compound	symmetry	method	calculated band gap [eV]
orthorhombic Ca$_3$Ge$_4$	Immm, orthorhombic	r2SCAN	0.0